Calculated properties

An N atom (bonded to 3 H, and to Al of the surface; donating an H bond to N) of intact adsorbed NH3 on clean AlN(10-10) (surface coverage 1.08 nm⁻²) was studied in PBEsol ΔSCF on r²SCAN+rVV10 geometries (remark: its lab check passed, but had no case like this), where its N 1s core-level binding energy (CLBE, from the surface's pre-adsorption vacuum level, aligned to one measured peak) equals 405.66 eV and its EB(N 1s) − EB(substrate N 1s) equals 4.30 eV.

Within HSE06 ΔSCF on r²SCAN+rVV10 geometries, an N atom (in C8H26N4Zr; bonded to H, 2 C and Zr; donating an H bond to O) of reacted Zr(NMe2)4 (turned into C8H26N4Zr (with H2 from the slab, on O)) on α-cristobalite SiO2(101) with 4.9 single silanols per nm² (coverage 0.61 per nm²) (remark: its lab check passed, but had no case like this; other products may be lower) is found to have a N 1s core-level binding energy (CLBE, from the surface's pre-adsorption vacuum level, aligned to one measured peak) of 404.73 eV.

Within PBEsol ΔSCF on r²SCAN+rVV10 geometries, a surface N atom (bonded to 4 Si; 1.9 Å below the surface's top heavy atom; one of 3 alike) of pristine β-Si3N4(10-10) (remark: its lab check passed, but had no case like this) is found to have a N 1s binding energy (referenced to the vacuum level, calibrated to one measured line) of 404.24 eV.

An N atom (in C6H18N3Zr; bonded to 2 C and Zr) of the adsorbed product of the step O-H* + Zr(NMe2)4 → O-Zr(NMe2)3* + HNMe2 on hydroxyl-covered monoclinic HfO2(-111) with OH densities of 2.3 nm⁻² (terminal) and 2.3 nm⁻² (bridging) (surface coverage 0.76 nm⁻²) was studied in PBEsol ΔSCF on r²SCAN+rVV10 geometries (remark: its lab check passed, but had no case like this; the product may have lower forms), where its N 1s core-level binding energy (CLBE, from the surface's pre-adsorption vacuum level, aligned to one measured peak) equals 402.89 eV.

An N atom (in C6H18HfN3; bonded to 2 C and Hf, and to Ru of the surface; one of 2 alike) of the adsorbed product of the step Hf(NMe2)4 → Hf(NMe2)3* + NMe2* on bare Ru(0001) (coverage 0.99 per nm²) was studied in r²SCAN ΔSCF on r²SCAN+rVV10 geometries (remark: its lab check passed, but had no case like this; the product may have lower forms), where its N 1s core-electron binding energy (CEBE) from EF on a scale anchored to one measured line equals 398.60 eV.

Within r²SCAN ΔSCF on r²SCAN+rVV10 geometries, an N atom (bonded to 3 C, and to Mo of the surface) of intact adsorbed NMe3 on Mo(110)-(2×1)-O (θ = 1/2, 3-fold hollow sites) (surface coverage 0.89 nm⁻²) (remark: its lab check passed, but had no case like this) is found to have a N 1s core-electron binding energy (CEBE) from EF on a scale anchored to one measured line of 399.65 eV.

An N atom (bonded to C and Mo; one of 2 alike) of gaseous bis(tert-butylimido)bis(dimethylamido)molybdenum (Mo(NtBu)2(NMe2)2) (isolated gas-phase molecule) was studied in PBEsol ΔSCF on r²SCAN+rVV10 geometries (remark: its lab check passed, but lacked some of these elements), where its N 1s binding energy (referenced to the vacuum level, calibrated to one measured line) equals 402.28 eV and its EB(N 1s) − EB(N 1s of N bonded to 3 H in gas-phase NH3) equals -3.24 eV.

An N atom (bonded to 2 Ta of the surface) of reacted NF3 (split into N (on Ta) and 3 × F (on Ta)) on uncovered, distorted (100) face of TaN in its cubic phase (surface coverage 0.65 nm⁻²) was studied in r²SCAN ΔSCF on r²SCAN+rVV10 geometries (remark: its lab check passed, but had no case like this; the thin slab distorts; the surface is metastable, as it has a lower form; the slab is probably too thin, so it may be 0.4 eV off; other products may be lower), where its N 1s core-electron binding energy (CEBE) from EF on a scale anchored to one measured line equals 396.44 eV, its EB(N 1s) − EB(substrate N 1s) equals -1.98 eV, its initial-state contribution to the N 1s core-level shift relative to the substrate peak equals -2.14 eV and its final-state contribution to the N 1s core-level shift relative to the substrate peak equals 0.16 eV.

An N atom (bonded to 2 C and Si, and to Ir of the surface; one of 2 alike) of intact adsorbed SiMe2(NMe2)2 on adsorbate-free Ir(111) (surface coverage 0.98 nm⁻²) was studied in PBEsol ΔSCF on r²SCAN+rVV10 geometries (remark: its lab check passed, but had no case like this), where its N 1s core-electron binding energy (CEBE) from EF on a scale anchored to one measured line equals 399.70 eV.